## tantalum aluminum carbide (Ta2AlC) (space group P6_3/mmc), vacancy-mediated Pt diffusion, replacing aluminum, with an aluminum-site vacancy as its partner
r2SCAN meta-GGA results
remark: not checked against measurements
solute–vacancy binding energy (positive = attractive): -0.18 eV

## 4H-silicon carbide, nearest-neighbor S_{C}–C_{i} pair, C(h) site, total magnetization 0 μ_B (q = +2) and 1 μ_B (q = +1)
DD-r2SCAN results
remark: it has rearranged away from the named sites; the pair isn't bound at some charges; such values missed their lab check
vertical emission energy for radiative capture of an electron by the defect in charge state +2: 1.61 eV
vertical defect-to-conduction-band transition energy, initial charge +1: 3.15 eV
vertical emission energy for radiative hole capture at charge state +1: 0.35 eV
vertical excitation energy from the VBM to the defect level, initial charge state +2: 1.89 eV

## SiH2I2 on unpassivated In0.5Ga0.5As(110), adsorbed without dissociation, 0.69/nm²
r2SCAN+rVV10 results
remark: the alloy is an ordered stand-in; at best metastable, as a reacted form is lower in r2SCAN+rVV10
net QTAIM charge of the adsorbate: 0.07 e
adsorbate-induced shift of the vacuum level: -0.56 eV

## single-layer GaSe-structured AlTe atop a polar single layer of α-In2Se3-structured In2S3, polarization away from AlTe (GaSe prototype), AlTe on the sixfold surface of the polar layer, 1×1 on 1×1 supercells, polar layer strained to fit
HSE06 on r2SCAN+rVV10 geometries results
remark: not checked against measurements
E_VBM − E_vac (top-side vacuum, k at 0.27 of Γ→K): -5.656 eV
contribution of layer 1 from the bottom to the valence band maximum: 10 %
contribution of layer 2 from the bottom to the valence band maximum: 90 %
conduction band minimum at Γ relative to the top vacuum level: -5.495 eV
layer 1 character of the conduction-band minimum (bottom layer = 1): 66 %
layer 2 character of the conduction-band minimum (bottom layer = 1): 34 %

## amorphous InGaZnO4 (cooled at 3 K/ps), O atom (bonded to 1 Ga and 2 Zn; 3.71 Å from the defect) at interstitial H (charge +1; as a hydroxyl; nearest metals Ga at 2.5 Å, In at 2.7 Å, Ga at 2.9 Å, In at 3.1 Å and Zn at 3.1 Å)
r2SCAN meta-GGA results
remark: such values missed their lab check; a learned potential made the glass
electric quadrupole coupling constant C_Q of the O-17 nucleus: 3.34 MHz
electric field gradient asymmetry parameter: 0.26

## gaseous SeCl(OSiMe3), name: chloro(trimethylsiloxo)selenium
binary-encounter-Bethe (BEB) theory on G0W0 levels//ωB97X-D3(BJ) results
remark: not checked against measurements
peak position of the electron-impact ionization cross section: 70 eV

## the reaction NH2* → NH* + H* on Rh(100)
rev-vdW-DF2 results
remark: this method missed its lab check
activation barrier relative to the adsorbed reactant: 1.12 eV

## amorphous indium zinc oxide with an atomic In:Zn ratio of 2:1, O atom (bonded to 2 In and 2 Zn; 2.90 Å from the defect) at interstitial H (charge +1; as a hydroxyl; nearest metals In at 2.7 Å, In at 2.8 Å, Zn at 2.8 Å, In at 2.9 Å and In at 3.1 Å)
r2SCAN meta-GGA results
remark: such values missed their lab check; a learned potential made the glass
electric quadrupole coupling constant C_Q of the O-17 nucleus: 2.29 MHz
electric field gradient asymmetry parameter: 0.81

## an O vacancy with added S near the interface of orthorhombic Hf0.5Zr0.5O2(100) on amorphous SiO2, 0.3 Å into the orthorhombic Hf0.5Zr0.5O2 from interface 1
HSE06 hybrid DFT results
remark: one site in one model; the passivant doesn't stay bonded at the defect; its depth differs with its charge
total spin magnetization in charge state +6: 0.00 μ_B
nearest-neighbor distance of the S atom, to O, charge state +6: 1.468 Å
intrinsic atomic orbital (IAO) partial charge of S in charge state +6: 1.68 e

## bare β-Si3N4 (0001) surface, C atom (in C5HF6O2; bonded to 3 F and C; one of 2 alike) of reacted hexafluoroacetylacetone (enol) (split into C5HF6O2 (on N and Si) and H (on N)), surface coverage 0.67 nm⁻²
PBEsol ΔSCF on r2SCAN+rVV10 geometries results
remark: not checked against measurements; the surface is metastable, as it has a lower form; other products may be lower
core-level shift of C 1s with respect to the C bonded to 3 F and C in gaseous hexafluoroacetylacetone, averaged over 2 such atoms: -1.71 eV

## gaseous Co(EtCp)2
r2SCAN-D4//ωB97X-D3(BJ) results
energy of the quartet relative to the doublet: 60.4 kJ/mol

## wurtzite GaN (space group P63mc), Li on Ga's site next to O on N's site, charge 0, spin 1/2, about Cs symmetry, nucleus: O with 3 Ga at 1.95 to 1.97 Å and 1 Li at 2.01 Å, part of the defect, 3.49 Å from the atom with the most spin
PBEsol on HSE06 geometries results
¹⁷O isotropic hyperfine coupling constant: 0.37 MHz
anisotropic ¹⁷O hyperfine coupling constant b (A∥ = a + 2b): -0.66 MHz
CQ(¹⁷O): 4.26 MHz
net spin within the atom's Voronoi cell: 0.003 electrons

## the reaction Co(tmeda)Cl* → CoCl* + tmeda* on Co/Si-terminated CoSi2(110), tmeda: tetramethylethylenediamine
rev-vdW-DF2 results
remark: this method missed its lab check; DFT didn't follow the whole path
activation barrier relative to the adsorbed reactant: 0.85 eV

## niobium(IV) carbide (NbC) (space group Fm-3m), interstitial vanadium diffusion
r2SCAN meta-GGA results
remark: not checked against measurements
migration barrier in all three dimensions: 1.11 eV
solution energy at the highest saddle point, relative to bulk V: 7.27 eV

## ferroelectric orthorhombic hafnium dioxide, nearest-neighbor F_{O}–Ti_{Hf} pair, charge 0, spin 1/2, on the O site with 3 Hf at a mean 2.10 Å, about C1 symmetry, nucleus: Ti with 6 O at 2.04 to 2.39 Å and 1 F at 2.15 Å, part of the defect and with the most spin
r2SCAN on HSE06 geometries results
remark: transition-metal guests' couplings missed their lab check; much of the isotropic part may be the PAW potential's error; the electron may be partly the host's own; the orbital term is left out, and may be large; in a test radical the isotropic part was over 25% off the all-electron value
⁴⁷Ti isotropic hyperfine coupling constant: 26.3 MHz

## clean Ge(001) 2×1, reaction SiH3Cl(g) → SiH2Cl* + H* (dissociative adsorption; SiH2Cl goes to the Sn atom and H to the Ge atom) at neighbouring atoms of two dimers in one row (bare Ge and bare Sn), 2.56 nm² surface cell
transition-state theory on RPBE//r2SCAN+rVV10 results
remark: r2SCAN+rVV10 missed its lab check on barriers
log10 r (r in s⁻¹ per free site), from the gas phase at 1 Torr and 300 °C: -5.6
log10 r (r in s⁻¹ per free site), from the gas phase at 1 Torr and 400 °C: -4.5
log10 r (r in s⁻¹ per free site), from the gas phase at 1 Torr and 500 °C: -3.7

## α-aluminium oxide, point defect Pt_{i}, charge +1, spin 1/2, about C1 symmetry, nucleus: Al with 4 O at 1.75 to 1.95 Å and 1 Pt at 2.19 Å, 2.19 Å from the atom with the most spin
HSE06 hybrid DFT results
remark: the isotropic part lacks core polarization
isotropic component of the aluminum-27 hyperfine interaction: -35.5 MHz
²⁷Al anisotropic hyperfine constant b (A∥ = a + 2b): -0.71 MHz

## gas-phase oxidative addition RhCp(CO) + GeH4 → RhH(GeH3)Cp(CO)
ωB97X-D3(BJ) results
entropy of reaction at 298 K and 1 bar: -150.3 J/(mol K)
ZPE correction to ΔH_rxn: 11.4 kJ/mol

## amorphous 1:3:2 indium-gallium-zinc oxide, O atom (bonded to 1 In and 2 Ga; 2.64 Å from the defect) at interstitial H (charge -1; as H on metal; nearest metals Zn at 1.6 Å, Ga at 1.9 Å, Ga at 2.7 Å, Zn at 2.7 Å and Zn at 3.6 Å)
HSE06 on r2SCAN geometries results
remark: such values missed their lab check; a learned potential made the glass; usually not the lowest form at this charge
electric quadrupole coupling constant C_Q of the O-17 nucleus: 3.97 MHz

## product complex for the gas-phase protonolysis reaction InCl2I + HI → InClI2 + HCl, multiplicity: singlet
ωB97M-V//ωB97X-D3(BJ) results
remark: not checked against measurements
relative enthalpy ΔH at 298 K (isolated reactants taken as zero): -55.9 kJ/mol

## adsorbed SiH3Cl → adsorbed SiH2Cl + adsorbed H on Co/Si-terminated CoSi(100) bearing 2.6 acac ligands per nm², 1.56 nm² cell, acac: acetylacetonate
optB88-vdW//rev-vdW-DF2 results
remark: the same calculation in rev-vdW-DF2 missed its lab check on clean surfaces' barriers; the barrier may be too high, as the path starts above the reactants' lowest state; the clean surface's cell may differ in width
ΔEa,app (covered − clean), with gas-phase reference states: 1.02 eV

## otherwise H-covered Si(001)-2×1, reaction Ga(CH3)2* + H* → GaCH3* + CH4(g) (elimination from an adsorbed fragment; the group's CH3 leaves with the other site's H, and its Ga atom bonds to that site) at neighbouring atoms of two dimers in one row (Si-Ga(CH3)2 and Si-H), 2.36 nm² cell
rev-vdW-DF2//r2SCAN+rVV10 results
remark: not checked against measurements
Ea: 1.75 eV
reverse barrier height measured from the adsorbed product state: 1.57 eV

## shorted ferroelectric capacitor with P4mm PbZr0.5Ti0.5O3(001) meeting the terminal Co plane of CoAl(001) at both interfaces, 16 cation planes thick, ending in (Zr,Ti)O2 below and PbO above, ordered alloy, CsCl-type CoAl strained to fit the film, abrupt single-domain model, at the top electrode
spin-polarized r2SCAN+rVV10 on geometries relaxed without spin results
remark: the same calculation in r2SCAN+rVV10 missed its lab check; sensitive to spin; a band edge is near the Fermi level in r2SCAN+rVV10, so carriers may spill into the film; includes any change in the interface's bonding
Φn(P away from electrode) − Φn(P toward electrode): 0.54 eV

## the gas-phase protolysis Mo(CH2CHCH2)Cp(CO)2 + CH3CH(CH3)OH → Mo(CH3CH(CH3)O)Cp(CO)2 + CH3CHCH2
ωB97X-D3(BJ) results
entropy of reaction at 298 K and 1 bar: 20.5 J/(mol K)
ZPE correction to ΔH_rxn: -6.2 kJ/mol

## oxygen vacancy (V_O) close to the interface between amorphous ZrO2 and amorphous Al2O3, at a depth of 0.1 Å in amorphous Al2O3 from interface 1, with 2 Al and 1 Zr nearest neighbors
TASK results
remark: one site in one model; shallow levels aren't counted; includes a wider rearrangement of the stack; a lower structure may be missing
equilibrium charge state for EF = E_VBM of a-ZrO2: 2 e
q(EF = E_CBM), a-ZrO2: -1 e

## the gas-phase ion-pair formation e⁻ + Mo(CO)5(NMe3) → Mo(CO)5⁻ + NMe3⁺ + e⁻
B2GP-PLYP-D3(BJ)//ωB97X-D3(BJ) results
remark: not checked against measurements
thermodynamic energy threshold E_thr at 0 K: 7.27 eV

## H-terminated Si0.5Ge0.5(100)-(2×1), one H per dimer atom, with added O at 0.8 nm⁻², recoil ejection of SiH from the surface, kick along the outward normal to the group SiH as a whole, which has 1 Si-Si, 1 Si-Ge and 1 Si-O bonds to the surface and whose Si lies 1.38 Å below the highest atom, 1.22 nm² cell at 0 K
RPBE on r2SCAN geometries results
remark: not checked against measurements
ΔE for removal of neutral SiH to infinity (all atoms frozen): 7.12 eV

## a free-standing (101) film of 8 cation layers cut from polar orthorhombic (Pca21) ZrO2, polar axis c, with 1 × (O replaced by NH) on each face per 37 Å² cell
r2SCAN+rVV10 results
remark: not checked against measurements; the bare film is only metastable; it may have no barrier to the lower form; sensitive to the arrangement of H; only metastable
ionisation potential shift relative to the clean slab (measured from the bulk valence band maximum, averaged over the two faces): -0.60 eV

## GaAlAs2 (space group P-4m2) in which Be replaces 6.25% of the Ga atoms (6.8×10²⁰ cm⁻³), ordered alloy, neutral dopants in a periodic supercell, undoped r2SCAN lattice parameters, without SOC
HSE06 on r2SCAN geometries results
remark: not checked against measurements
root-mean-square matrix element for hole scattering by dopants, multiplied by the cell volume, at wavevector transfer 0.55 Å⁻¹ and 0.21 eV from the band edge: 17 eV Å³

## gas-phase dissociative electron attachment e⁻ + NiH(iPr-amd) → NiH⁻ + iPr-amd, iPr-amd: N,N'-diisopropylacetamidinato
ωB97M-V//ωB97X-D3(BJ) results
remark: not checked against measurements; a ground state's spin is unsure
thermodynamic energy threshold E_thr at 0 K: 2.61 eV

## magnesia (MgO), nearest-neighbor Li_{Mg}–Li_{Mg} pair, charge 0, spin 1, about D2h symmetry, nucleus: O with 6 Mg at 2.10 to 2.17 Å, 2.77 Å from the atom with the most spin, mean of 2 alike
HSE06 hybrid DFT results
remark: HSE06, which gave the structure, may spread the hole too far
spin-up minus spin-down p occupation in the atom's PAW sphere: 0.102 electrons

## amorphous indium gallium oxide with an atomic In:Ga ratio of 1:2, O atom (bonded to 2 In and 1 Ga at 1.86 to 2.14 Å), defect-free, melt-quenched sample 8
r2SCAN with semicore states results
remark: such values missed their lab check; a learned potential made the glass
electric quadrupole coupling constant C_Q of the O-17 nucleus: 6.08 MHz